Calculated properties

BiInN₂ (P4/mmm) by GGA-PBEsol => density of states within about 0.2 eV of the Fermi energy 0.204 states/eV per atom, ⟨v_F⟩ 6.848 10⁵ m/s, modulus of rigidity (Hill average) 74.46 GPa, Young's modulus (Voigt–Reuss–Hill average) 189.6 GPa, single-crystal elastic constant C11 230.0 GPa, single-crystal elastic constant C12 100.9 GPa
ordered Ga₀.₅Al₀.₅N (Cm) by r2SCANh => computed smallest direct gap 3.957 eV
CrVO2F4 (P31) by PBE+U => total magnetic moment per atom 0.38 μB/atom
HfSi₃C₄ (P3m1) by GGA-PBEsol => enthalpy of formation -0.12 eV/atom